Simulation summary

solid Ru3(CO)12, molecular crystal, space group P21/c, 4 formula units per primitive cell by r²SCAN-D4//rev-vdW-DF2 (remark: the same calculation in rev-vdW-DF2 missed its lab check on differences between like compounds; melting and decomposition are ignored; this method overstates metal-organics' vapor pressures, on average over tenfold) -> base-10 logarithm of the vapor pressure in Pa at 0 °C -2.4, base-10 logarithm of the vapor pressure in Pa at 25 °C -0.6, base-10 logarithm of the vapor pressure in Pa at 50 °C 0.9, base-10 logarithm of the vapor pressure in Pa at 100 °C 3.3, subl. temp. (VP = 1 mmHg) 346 K